Computed values

the reaction Me-amd* → CH3NC(CH3)NCH2* + H* on Co/Si-terminated CoSi(100) (Me-amd: N,N'-dimethylacetamidinate) was studied in rev-vdW-DF2 (remark: not checked against measurements), where its reaction energy (each species adsorbed separately) equals 0.39 eV.
the reaction cyclo[CH(O)CHCHCHCH]* → (Cp)* + O* on Mo(110) was studied in r2SCAN+rVV10//rev-vdW-DF2 (remark: not checked against measurements), where its reaction energy (each species adsorbed separately) equals -1.73 eV.
Within optB88-vdW//rev-vdW-DF2, the reaction Al(CH3CH(CH2)CH3)(acac)* → Al(acac)* + CH3CH(CH2)CH3* on Al/Ir-terminated IrAl(110) (acac: acetylacetonate) (remark: this method puts whole depositions too far uphill) is found to have a reaction energy (each species adsorbed separately) of 0.21 eV.
Within RPBE//r2SCAN+rVV10, the reaction SiCl2(g) → SiCl2* (addition to dangling bonds; one Si atom bonds to the bare site) at a bare Si atom on otherwise H-covered (112̄0) surface of 4H-SiC (a neighbouring C bears H, 1.07 nm² cell) (remark: not checked against measurements) is found to have a reaction energy (from the separated reactants to the product) of -0.94 eV.
The reaction Si-O + H2O → Si-OH + H-O of one molecule with one Si-O bond in phosphosilicate glass (P/Si molar ratio 0.125, simulated as Si₃₂P₄O₇₄) (at one 1.63 Å bond picked for a low transition state, with the attacked Si bonded to 4 O, and the leaving O to 2 Si at an angle of 126° to the bond) was studied in rev-vdW-DF2 on r2SCAN+rVV10 geometries (remark: the same calculation in r2SCAN+rVV10 missed its lab check on reaction energies; the glass is a bond-switching model), where its reaction energy (from the free gas and the empty glass, negative if favourable) equals -0.43 eV.
Within r2SCAN+rVV10//rev-vdW-DF2, CH₃N(CH₃)CH₂CHN(CH₃)CH₃(ads) → CH₃N(CH₃)CH₂CHN(CH₂)CH₃(ads) + H(ads) on Si-terminated NiSi₂(111) (remark: not checked against measurements) is found to have a reaction energy (each species adsorbed separately) of 0.16 eV.
the decomposition of chemisorbed or physisorbed SiCl₂ to surface-bound SiCl and Cl on Si/Ti-terminated Ti₅Si₃(0001) was studied in RPBE//rev-vdW-DF2 (remark: not checked against measurements; the program warned about an electronic state; its magnetic state may differ from rev-vdW-DF2's), where its reaction energy (each species adsorbed separately) equals -0.66 eV.
Within RPBE//rev-vdW-DF2, AlClF(ads) → AlCl(ads) + F(ads) on Al-terminated Al₃Ti(110) (remark: this method puts whole depositions too far uphill) is found to have a reaction energy (each species adsorbed separately) of 0.46 eV.
Within RPBE//rev-vdW-DF2, H transfer from HCOOH* to hfac* to form Hhfac* and HCOO* on the Ru(0001) surface (Hhfac: hexafluoroacetylacetone (enol), hfac: hexafluoroacetylacetonate) (remark: not checked against measurements) is found to have a reaction energy (each species adsorbed separately) of -0.49 eV.
the reaction Mo((CH3)3CN)(N(CH3)2)* → Mo((CH3)3CN)* + N(CH3)2* on Si-terminated Mo5Si3(110) was studied in rev-vdW-DF2 (remark: this method puts whole depositions too far uphill; a ligand is bound by another atom than usual), where its reaction energy (each species adsorbed separately) equals -0.05 eV.
Within r2SCAN+rVV10//rev-vdW-DF2, the reaction Rh(C2H4)(Cp)* → Rh(C2H4)* + (Cp)* on Rh(111) (remark: this method puts whole depositions too far uphill; the slab's lower magnetic state isn't used) is found to have a reaction energy (each species adsorbed separately) of -0.31 eV.
Within optB88-vdW//rev-vdW-DF2, the reaction CH₂NC(CH₃)NC* + O* → CHNC(CH₃)NC* + OH* on the Co(0001) surface (remark: not checked against measurements) is found to have a reaction energy (each species adsorbed separately) of 0.08 eV.